DFT results

At the B3LYP-D4/C-PCM with 12 explicit outer waters level, Rh(NH3)4(H2O)2³⁺ (aq) (octahedral, singlet) shows an average Rh–N distance for coordinated ammonia of 2.063 Å, an average rhodium–water bond length of 2.104 Å, a number of H-bonds donated by the solute to the outer waters of 11 and a number of hydrogen bonds donated to the solute by outer-shell water molecules of 1.